With r2SCAN+rVV10, we obtain for ZnFeB4C16N16 (space group P-3m1, trigonal) a compression modulus of 20 GPa.